DFT results

DFT (PBE) run on Sr2HfSnO6 (P4/mbm, no. 127) finished: softest optical mode frequency at q = 0 (negative if unstable) = -72.04 cm-1, one-third of the trace of the high-frequency dielectric tensor = 4.331, mean long-wavelength refractive index = 2.081, birefringence (n_e − n_o) = 0.037